Calculated properties

harmonic transition-state theory on rev-vdW-DF2 predicts that the reaction HF* → F* + H* on Si-terminated Mo3Si(110) (remark: this method missed its lab check on barriers) has a log10 of the forward rate coefficient in s⁻¹ at 200 °C of 9.2, a log10 of the forward rate coefficient in s⁻¹ at 300 °C of 9.6, a log10 of the forward rate coefficient in s⁻¹ at 400 °C of 9.9, a 300 °C reverse rate constant per site at unit coverages, log10(k/s⁻¹) of 1.5 and a log₁₀ of the surface reaction probability per collision from the gas phase at 300 °C of -2.5.
r2SCAN with HSE06 band edges gives La on Y's site in cubic Y2O3 (Ia-3) (on the 8a site with 6 O neighbours at a mean 2.28 Å) (remark: the carriers may be the host's own; a charge may not be stable) a lowest stable charge state q of -1 e.
r²SCAN predicts that an H atom (of a hydroxyl; nearest O at 0.975 and 1.80 Å; its O has Zn at 2.10 Å (which has 5 O), In at 2.12 Å (6 O), In at 2.25 Å (6 O)) at interstitial H (charge -1; as a hydroxyl; nearest metals Zn at 2.1 Å, Ga at 2.4 Å, In at 2.5 Å, Zn at 2.6 Å and Zn at 2.7 Å) in glassy InGaZnO4 (remark: such values missed their lab check, which had only other elements; a learned potential made the glass; metals trap two of the electrons, and in HSE06 such forms are almost never as stable as charge +1; includes a lasting rearrangement of the glass) has a nuclear quadrupole coupling constant C_Q of ²H of 0.247 MHz and an electric field gradient asymmetry parameter of 0.11.
HSE06 on r2SCAN geometries predicts that a Zn atom (with a share of the trapped electrons; neighbours O at 1.98 and 2.07 Å; nearest metal Zn at 2.41 Å; 2.55 Å from the defect) at an O vacancy holding one H (charge -1; as H on metal; the missing O was bonded to 2 In and 2 Zn; nearest metals In at 2.2 Å, In at 2.2 Å, Zn at 2.5 Å, Zn at 2.9 Å and Zn at 3.0 Å) in amorphous In-Ga-Zn oxide (In:Ga:Zn = 2:1:2) (remark: such values missed their lab check; a learned potential made the glass; it may ionize in a larger cell; metals trap two of the electrons, and in HSE06 such forms are almost never as stable as charge +1; includes a lasting rearrangement of the glass) has a ⁶⁷Zn quadrupolar coupling constant C_Q of 36.2 MHz and an electric field gradient asymmetry parameter of 0.53.